Simulation summary

At the r²SCAN-L level, PbGe5Si2 in P3m1 shows a density of states within about 0.2 eV of the Fermi energy of 0.120 states/eV per atom.
According to LDA, TiCoAl in I4mm (-0.5% [001] uniaxial strain) has a density of states within about 0.2 eV of the Fermi energy of 0.890 states/eV per atom, a mean carrier speed at the Fermi energy of 2.374 10⁵ m/s, a strain-induced change in total energy of 0.162 meV atom⁻¹ and a uniaxial tensile stress (negative in compression) of -0.552 GPa.